Calculated properties

r2SCAN meta-GGA gives MgZnAl4O8 (space group F-43m, no. 216) (remark: doubtful: it includes the strain energy of another functional's geometry) an E_mix (ref. ZnAl2O4 and MgAl2O4, both Fd-3m) of -1.500 meV atom⁻¹.